Formula	Symmetry	System	Functional	Remark	Result
cubic Rh3CoSi8	Pm-3m, cubic	-	r²SCAN	-	DOS within ~0.4 eV of EF 0.295 states/eV per atom; max. Γ phonon freq. (computed cell) 396.6 1/cm
Sn4Pb2SiC	I-4	-	GGA-PBEsol	-	DOS within ~0.4 eV of EF 0.217 states/eV per atom; GH 23.65 GPa; E_VRH 61.66 GPa; max. Γ phonon freq. (computed cell) 508.2 1/cm; formation energy referenced to the I-42d phases of Sn2PbSi and Sn2PbC 0.571 meV atom⁻¹; ν (Hill average) 0.304
Ti3RuRh2	P4/mmm	-	r²SCAN	-	DOS within ~0.4 eV of EF 1.037 states/eV per atom; max. Γ phonon freq. (computed cell) 275.4 1/cm
tetragonal Ru6CrTi	P4/mmm, tetragonal	-	rMS-RPBEl	-	DOS within ~0.4 eV of EF 1.069 states/eV per atom
TaNbC	Cm	-	LAK	-	DOS within ~0.4 eV of EF 0.372 states/eV per atom
Ni3CuPt2	C2/m	-	GGA-PBEsol	-	DOS within ~0.4 eV of EF 1.357 states/eV per atom; degree of spin polarisation around EF -44.52 %; GH 85.84 GPa; E_VRH 229.3 GPa; max. Γ phonon freq. (computed cell) 266.4 1/cm; highest spin moment of any atom 0.664 μ_B
trigonal TaZr4HfN6	P3m1, trigonal	-	GGA-PBEsol	-	DOS within ~0.4 eV of EF 0.286 states/eV per atom; GH 168.2 GPa; E_VRH 420.8 GPa; c11 532.6 GPa; c12 153.1 GPa; c13 150.1 GPa
CuGe2As3	Cm	-	optB88-vdW	-	DOS within ~0.4 eV of EF 0.141 states/eV per atom
orthorhombic GaW2	Fmmm, orthorhombic	-	GGA-PBEsol	doubtful: the average over energy may be far from the value at the Fermi level itself, and can even change the other way	DOS within ~0.4 eV of EF 0.659 states/eV per atom
monoclinic YGe	P21/m, monoclinic	-	HSEsol	-	DOS within ~0.4 eV of EF 0.396 states/eV per atom; max. Γ phonon freq. (computed cell) 217.9 1/cm
trigonal Nb6CN5	P-3m1, trigonal	-	LDA	-	DOS within ~0.4 eV of EF 0.456 states/eV per atom
orthorhombic InNaBa2	Immm, orthorhombic	-	r²SCAN	-	DOS within ~0.4 eV of EF 0.906 states/eV per atom
orthorhombic In2Rh4NbTa3	Amm2, orthorhombic	-	LDA	-	DOS within ~0.4 eV of EF 0.718 states/eV per atom
hexagonal indium arsenide	P63/mmc, hexagonal	-	r²SCAN	-	DOS within ~0.4 eV of EF 0.383 states/eV per atom; max. Γ phonon freq. (computed cell) 167.5 1/cm
monoclinic Ga3Mg6SiGe2	C2, monoclinic	-	r²SCAN	-	DOS within ~0.4 eV of EF 0.180 states/eV per atom; GH 37.67 GPa; E_VRH 93.60 GPa; max. Γ phonon freq. (computed cell) 326.4 1/cm; formation energy referenced to the Amm2 phases of Mg2GaSi and Mg2GaGe 0.182 meV atom⁻¹; ν (Hill average) 0.242
Ga3N2As	P3m1	+2% biaxial strain in the (10-10) plane	r²SCAN	-	DOS within ~0.4 eV of EF 0.093 states/eV per atom; average in-plane stress (σxx + σyy)/2 (tensile > 0) 4.613 GPa